r²SCAN ΔSCF on r²SCAN+rVV10 geometries gives a Mg atom (bonded to 3 C, and to 3 O of the surface) of intact adsorbed MgCp2 on hydroxylated α-Al₂O₃(0001) surface with 15.3 bridging OH groups per nm² (coverage 0.73 per nm²) (remark: not checked against measurements; partly dissociated, with a bond stretched by over 18%) a ΔBE of Mg 2p3/2 vs. 10-fold C-coordinated Mg in gas-phase Mg(C5H5)2 of -2.84 eV, an initial-state part of the Mg 2p3/2 shift (relative to Mg bonded to 10 C in gaseous MgCp2) of -1.82 eV and a final-state (screening) part of the Mg 2p3/2 shift (relative to Mg bonded to 10 C in gaseous MgCp2) of -1.02 eV.